Mo3V2W2 (space group C2/m) / PET-OMAD-S (machine-learned potential) / shear modulus (Hill average): 89.41 GPa / Young's modulus (Hill average): 239.5 GPa / Poisson's ratio (Hill average): 0.339 / longitudinal speed of sound in a polycrystal: 5.498 km/s / transverse speed of sound in a polycrystal: 2.711 km/s / elastic Debye temperature: 369.4 K
Mg3Bi2S2Cl8 (space group C2/m) / SevenNet-l3i5+D3(BJ) (machine-learned potential) / shear modulus (Hill average): 10.57 GPa / Young's modulus (Hill average): 28.46 GPa / Poisson's ratio (Hill average): 0.346 / longitudinal speed of sound in a polycrystal: 3.450 km/s / transverse speed of sound in a polycrystal: 1.672 km/s / elastic Debye temperature: 192.5 K
AgAsBaSr (space group F-43m) / DFT (PBEsol) / shear modulus (Hill average): 24.07 GPa / Young's modulus (Hill average): 59.99 GPa / elastic constant C11: 78.07 GPa / elastic constant C12: 20.03 GPa / elastic constant C44: 21.24 GPa / median energy of the optical transitions: 0.869 eV
ZrGe3 (space group Cmcm) / PET-MAD-S 1.6 (machine-learned potential) / shear modulus (Hill average): 62.11 GPa / Young's modulus (Hill average): 154.9 GPa / Poisson's ratio (Hill average): 0.247 / longitudinal speed of sound in a polycrystal: 5.144 km/s / transverse speed of sound in a polycrystal: 2.982 km/s / elastic Debye temperature: 373.4 K
HfTa3Nb4 (space group I4/mmm) / PET-OMat-S (machine-learned potential) / shear modulus (Hill average): 20.69 GPa / Young's modulus (Hill average): 59.48 GPa / highest zone-centre vibration of the computed cell: 179.0 cm⁻¹ / energy relative to the P4/mmm order: 2.668 meV/atom / Poisson's ratio (Hill average): 0.437 / longitudinal speed of sound in a polycrystal: 3.910 km/s
Co5Mn3Pt2 (space group P3m1) / PET-OMat-S (machine-learned potential) / shear modulus (Hill average): 106.8 GPa / Young's modulus (Hill average): 270.6 GPa / elastic constant C11: 370.1 GPa / elastic constant C12: 133.4 GPa / elastic constant C13: 102.9 GPa / elastic constant C33: 328.6 GPa
MgGeO3 (space group R32) / DFT (PBEsol) / shear modulus (Hill average): 102.2 GPa / Young's modulus (Hill average): 258.5 GPa / elastic constant C11: 319.5 GPa / elastic constant C12: 128.9 GPa / elastic constant C13: 100.0 GPa
Bi2InLaO6 (space group R3) / MACE-MPA-0+D3(BJ) (machine-learned potential) / shear modulus (Hill average): 16.73 GPa / Young's modulus (Hill average): 47.07 GPa / elastic constant C11: 131.0 GPa / elastic constant C12: 110.2 GPa / elastic constant C13: 56.53 GPa / elastic constant C33: 92.34 GPa
Cu3Hg4Pt (space group Pmmm) / PET-OMAD-S (machine-learned potential) / shear modulus (Hill average): 23.34 GPa / Young's modulus (Hill average): 65.93 GPa / Poisson's ratio (Hill average): 0.412 / longitudinal speed of sound in a polycrystal: 3.198 km/s / transverse speed of sound in a polycrystal: 1.236 km/s / elastic Debye temperature: 165.1 K
BaLi2O4Sn (space group I-42m) / rigid-ion Morse (force field) / shear modulus (Hill average): 21.13 GPa / Young's modulus (Hill average): 57.56 GPa / elastic constant C11: 131.7 GPa / elastic constant C12: 66.52 GPa / elastic constant C13: 36.06 GPa / elastic constant C33: 99.51 GPa
Cu2In12LaSr (space group I4/mmm) / PET-OMAD-S (machine-learned potential) / shear modulus (Hill average): 13.11 GPa / Young's modulus (Hill average): 36.13 GPa / elastic constant C11: 71.23 GPa / elastic constant C12: 31.81 GPa / elastic constant C13: 43.28 GPa / elastic constant C33: 64.50 GPa
BaCaSe3Zn (space group Cm) / MACE-MPA-0 (machine-learned potential) / shear modulus (Hill average): 13.69 GPa / Young's modulus (Hill average): 35.31 GPa / highest zone-centre vibration of the computed cell: 222.0 cm⁻¹ / energy relative to the Cmcm order: 83.82 meV/atom / Poisson's ratio (Hill average): 0.290 / longitudinal speed of sound in a polycrystal: 3.191 km/s